## titanium (Ti) [P63/mmc], vacancy-mediated Ir diffusion, on Ti's site, paired with a vacancy of Ti
optB86b-vdW on r2SCAN geometries results
remark: not checked against measurements; a lower path may be missing
migration barrier (within the (001) plane): 0.90 eV
top of the highest hop in which the guest moves (above the lowest guest-vacancy pair): 0.91 eV

## diffusion of the interstitial N along the coincidence interface of Al-terminated θ-CuAl2(001) with TiN(001), matched at 1:4 surface cells, rotated by 0°, TiN strained by 0.3% and 0.3%
DFT (PBEsol) results
remark: the same calculation in r2SCAN missed its lab check; an idealized interface
migration barrier (along [010]): 1.81 eV
migration barrier (along [-100]): 1.81 eV
migration barrier in the easiest direction minus the bulk's: 0.25 eV
migration barrier in the easiest direction minus the bulk's, plus the segregation energy: 0.21 eV

## diniobium nitride (Nb2N) [P-31m], vacancy-mediated Cd diffusion, on Nb's site, paired with a vacancy of Nb
RPBE on r2SCAN geometries results
remark: not checked against measurements; activation energies built on it missed their lab check
migration barrier (within the (001) plane): 3.26 eV
upper bound on the migration barrier (in all three dimensions): 3.67 eV
top of the highest hop in which the guest moves (above the lowest guest-vacancy pair): 0.84 eV

## tungsten mononitride (WN) [Pm-3m], migration of the Ga interstitial
r2SCAN meta-GGA results
remark: not checked against measurements
migration barrier (in all three dimensions): 5.63 eV
solution energy at the highest saddle (against bulk Ga): 6.97 eV

## diffusion of the pair of substitutional C and a vacancy on Si sites along the (131) twin boundary in C54 TiSi2, with a the shortest axis and c the longest
DFT (PBEsol) results
remark: not checked against measurements
migration barrier (along [10-1]): 1.42 eV
migration barrier (in the plane, perpendicular to [10-1]): 1.63 eV
migration barrier in the easiest direction minus the bulk's: 0.19 eV
migration barrier in the easiest direction minus the bulk's, plus the segregation energy: -1.30 eV

## single molybdenum atom adsorbed on the Si-terminated (101) facet of C11b-structured MoSi2, ideal cut, lowest-energy termination
r2SCAN meta-GGA results
remark: this method missed its lab check on pure metals' adatoms; this ideal face wouldn't be stable in equilibrium
migration barrier (along [010]): 0.97 eV

## titanium monosilicide (TiSi) [Pnma], vacancy-mediated Co diffusion, on Ti's site, paired with a vacancy of Ti, axes b < c < a
r2SCAN meta-GGA results
remark: not checked against measurements; activation energies built on it missed their lab check
migration barrier (along [010]): 3.21 eV
upper bound on the migration barrier (in all three dimensions): 3.68 eV
top of the highest hop in which the guest moves (above the lowest guest-vacancy pair): 1.23 eV

## Ti5Si3 [P63/mcm], Rh migration by the interstitial mechanism
RPBE on r2SCAN geometries results
remark: not checked against measurements; a structure wasn't relaxed in its final electronic state
migration barrier (along [001]): 0.54 eV
migration barrier (in all three dimensions): 2.44 eV
solution energy at the highest saddle (against bulk Rh): 0.87 eV

## Ti2CN [I41/amd], migration of the Ni interstitial, an ordered alloy
optB86b-vdW on r2SCAN geometries results
remark: not checked against measurements
migration barrier (along [100]): 1.26 eV
migration barrier (in all three dimensions): 1.45 eV
solution energy at the highest saddle (against bulk Ni): 6.50 eV

## NbN [P-6m2], Sb migration by the vacancy mechanism, on Nb's site, paired with a vacancy of Nb
optB86b-vdW on r2SCAN geometries results
remark: not checked against measurements; activation energies built on it missed their lab check
migration barrier (within the (001) plane): 2.99 eV
upper bound on the migration barrier (in all three dimensions): 3.41 eV
top of the highest hop in which the guest moves (above the lowest guest-vacancy pair): 1.46 eV

## diffusion of the interstitial N in bulk B20 CoSi
RPBE results
remark: the same calculation in r2SCAN missed its lab check
migration barrier: 0.94 eV

## zinc-blende boron arsenide, migration of the Si interstitial, path: the lowest for long-range travel, charge 0
DFT (PBEsol) results
remark: not checked against measurements
migration barrier: 1.54 eV

## niobium monocarbide (NbC) [Fm-3m], vacancy-mediated Pd diffusion, on C's site, paired with a vacancy of C
r2SCAN meta-GGA results
remark: not checked against measurements; activation energies built on it missed their lab check
migration barrier (in all three dimensions): 3.07 eV
top of the highest hop in which the guest moves (above the lowest guest-vacancy pair): 2.48 eV

## rhombohedral LAO [R-3c], migration of the Ag interstitial, path: the lowest for long-range travel, charge +2
DFT (PBEsol) results
remark: not checked against measurements
migration barrier: 1.88 eV

## TaB2 [P6/mmm], W migration by the interstitial mechanism
PBEsol on r2SCAN geometries results
remark: not checked against measurements
migration barrier (within the (001) plane): 2.04 eV
upper bound on the migration barrier (in all three dimensions): 3.31 eV
solution energy at the highest saddle (against bulk W): 12.46 eV
energy of the true interstitial above the lowest form, where it takes a host atom's site: 0.71 eV
migration barrier as a true interstitial, never resting on a host atom's site: 2.45 eV

## diffusion of the pair of substitutional S and a vacancy on Ru sites along the Σ9 (221)[1-10] symmetric tilt grain boundary in CsCl-type RuAl
r2SCAN meta-GGA results
remark: not checked against measurements; a path might leave an antisite behind
migration barrier (along [1-10]): 1.99 eV
migration barrier (along [11-4]): 3.22 eV

## RuSi [Pm-3m], Co migration by the interstitial mechanism
r2SCAN meta-GGA results
remark: not checked against measurements
migration barrier (in all three dimensions): 0.33 eV
solution energy at the highest saddle (against bulk Co): 6.15 eV

## niobium diboride (NbB2) [P6/mmm], vacancy-mediated Ti diffusion, on Nb's site, paired with a vacancy of Nb
optB86b-vdW on r2SCAN geometries results
remark: not checked against measurements; activation energies built on it missed their lab check
migration barrier (within the (001) plane): 6.04 eV
upper bound on the migration barrier (in all three dimensions): 8.44 eV
top of the highest hop in which the guest moves (above the lowest guest-vacancy pair): 5.10 eV

## titanium mononitride (TiN) [Fm-3m], vacancy-mediated K diffusion, on Ti's site, paired with a vacancy of Ti
RPBE on r2SCAN geometries results
remark: not checked against measurements; activation energies built on it missed their lab check
migration barrier (in all three dimensions): 3.21 eV
top of the highest hop in which the guest moves (above the lowest guest-vacancy pair): 1.87 eV

## Ta2AlC [P63/mmc], migration of the Be interstitial
PBEsol on r2SCAN geometries results
remark: not checked against measurements
migration barrier (within the (001) plane): 1.11 eV
upper bound on the migration barrier (in all three dimensions): 4.98 eV
solution energy at the highest saddle (against bulk Be): 1.96 eV

## diffusion of the pair of substitutional S and a vacancy on Sc sites in bulk Al3Sc
DFT (PBEsol) results
remark: the same calculation in r2SCAN missed its lab check; a path might leave an antisite behind
migration barrier: 2.90 eV

## tungsten (W) [Pm-3n], vacancy-mediated Cd diffusion, on W's site, paired with a vacancy of W
r2SCAN meta-GGA results
remark: not checked against measurements
migration barrier (in all three dimensions): 3.24 eV
top of the highest hop in which the guest moves (above the lowest guest-vacancy pair): 1.58 eV
solute-vacancy binding energy (positive if they attract): 0.63 eV

## hafnium (Hf) [P63/mmc], vacancy-mediated Fe diffusion, on Hf's site, paired with a vacancy of Hf
optB86b-vdW on r2SCAN geometries results
remark: not checked against measurements
migration barrier (within the (001) plane): 0.66 eV
upper bound on the migration barrier (in all three dimensions): 0.66 eV
top of the highest hop in which the guest moves (above the lowest guest-vacancy pair): 0.68 eV
solute-vacancy binding energy (positive if they attract): 0.05 eV

## diffusion of the pair of substitutional P and a vacancy on Ni sites along the Σ5 (310)[001] symmetric tilt grain boundary in CsCl-type NiAl
RPBE results
remark: not checked against measurements; a lower path may exist
migration barrier (along [001]): 1.14 eV